{"compound": "M-phase (P21/c) ZrO2 (-111) film with 6 layers of metal ions and vacuum on both sides", "system": "unpassivated, 44 Å² cell containing 1 Ca_Zr and 1 oxygen vacancy, dopants in the first cation layer at the surface", "method": "r2SCAN+rVV10", "remark": "this method missed its lab check", "segregation energy from the film's middle (negative if favorable) [eV per Ca]": -2.061}